DFT results

crystal & space group & theory & result \\
\hline
N1 Ti4 & Pm$\bar{3}$m, no. 221 & hybrid DFT (HSE06) & Poisson's ratio (Hill) 0.272 \\
Be3 Hg1 S4 & P$\bar{4}$3m, no. 215 & hybrid DFT (HSE06) & Poisson's ratio (Hill) 0.287; longitudinal sound speed in the polycrystalline material 5.741 km s⁻¹; transverse elastic wave velocity in the polycrystal 3.137 km s⁻¹; θ$_D$ from the mean sound velocity 405.9 K \\
Ni3 W1 & Pm$\bar{3}$n, no. 223 & DFT (PBEsol) & Poisson's ratio (Hill) 0.403 \\
MgYIr4 & F-43m & vdW-DF2 & Poisson's ratio (Hill) 0.405 \\